Simulation summary

YPt2Ga, (10-10) film, about 11 Å thick (on the ordered crystal's own axes) by v2-sregTM → N(E) within ~0.2 eV of EF 0.481 states/eV per atom
WPd3 (I4/mmm, No. 139) by PBEsol → N(E) within ~0.2 eV of EF 0.658 states/eV per atom, mean Fermi speed 3.912 10⁵ m/s
RhPt5, (100) film, about 10 Å thick by PBEsol → N(E) within ~0.2 eV of EF 1.810 states/eV per atom
(100)-oriented SrMg2Zn2 surface (I4/mmm, No. 139), d_slab = 11.0 Å by PBEsol → N(E) within ~0.2 eV of EF 0.583 states/eV per atom
Sc3Te4 (C2/m, No. 12) by PBEsol → N(E) within ~0.2 eV of EF 0.508 states/eV per atom, G_VRH 29.08 GPa, Young's modulus (Voigt–Reuss–Hill average) 72.76 GPa, polycrystalline Poisson's ratio ν (Hill average) 0.251, polycrystalline longitudinal elastic wave velocity vl 3.964 km s⁻¹, transverse elastic wave velocity in the polycrystal 2.286 km s⁻¹
(100)-oriented Ni5Sn surface (Cmmm, No. 65), d_slab = 5.5 Å by r²SCAN → N(E) within ~0.2 eV of EF 1.098 states/eV per atom, spin polarisation in the vicinity of the Fermi level -57.57 %, highest spin moment of any atom 0.548 μ_B
Ba4InO (I41/a), (001) surface, 18.0 Å film by r2SCAN+rVV10 → N(E) within ~0.2 eV of EF 1.001 states/eV per atom
(110)-oriented Sc2NiGa surface (P4/mmm, No. 123), d_slab = 6.8 Å by PBEsol (remark: doubtful) → N(E) within ~0.2 eV of EF 0.763 states/eV per atom
(10-10)-oriented Y6MnAs2 surface (P-62m, No. 189), d_slab = 13.5 Å by HSE06 → N(E) within ~0.2 eV of EF 0.413 states/eV per atom, spin polarisation in the vicinity of the Fermi level -2.15 %, highest spin moment of any atom 4.128 μ_B
(100)-oriented Fe5Co4Ge surface (C2/m, No. 12), d_slab = 17.2 Å by r²SCAN → N(E) within ~0.2 eV of EF 0.402 states/eV per atom, spin polarisation in the vicinity of the Fermi level -31.42 %, highest spin moment of any atom 3.177 μ_B
Mg6MnGa2, (10-10) film, about 14 Å thick (on the ordered crystal's own axes), with Sn for the outermost Ga by PBEsol → N(E) within ~0.2 eV of EF 0.631 states/eV per atom, spin polarisation in the vicinity of the Fermi level -33.15 %, highest spin moment of any atom 3.211 μ_B
Co5Pd3 (P3m1, No. 156) by HISS (remark: doubtful: the run may have ended in a false, metastable or unconverged electronic or spin state) → N(E) within ~0.2 eV of EF 0.318 states/eV per atom, spin polarisation in the vicinity of the Fermi level -40.36 %, highest spin moment of any atom 2.220 μ_B
Au4Ag7Sb (C2/m), (110) surface, 11.2 Å film by HSE06 → N(E) within ~0.2 eV of EF 0.213 states/eV per atom
(110)-oriented Mn2CoSn surface (F-43m, No. 216), d_slab = 4.2 Å by HSE06 → N(E) within ~0.2 eV of EF 0.332 states/eV per atom, spin polarisation in the vicinity of the Fermi level -43.51 %, highest spin moment of any atom 4.182 μ_B
(001)-oriented MnAu2Sn6 surface (Immm, No. 71), d_slab = 7.1 Å by optB86b-vdW → N(E) within ~0.2 eV of EF 0.716 states/eV per atom, spin polarisation in the vicinity of the Fermi level -28.13 %, highest spin moment of any atom 2.435 μ_B
Pt8Pd, (110) film, about 12 Å thick ({100} on the underlying cubic axes), with Ru for the outermost Pt by HSE12s → N(E) within ~0.2 eV of EF 0.936 states/eV per atom